Computed values

HSE06 predicts that a substitutional Ni impurity at the Bi site in monoclinic BiSbTe₃ [P2/m] (chemically ordered alloy) has a r_min(Ni–Te), charge state q = -1 of 2.76 Å, a Ni displacement from the ideal lattice site, charge state -1 of 0.21 Å, a r_min(Ni–Te), charge state q = -2 of 2.54 Å and a Ni displacement from the ideal lattice site, charge state -2 of 0.84 Å.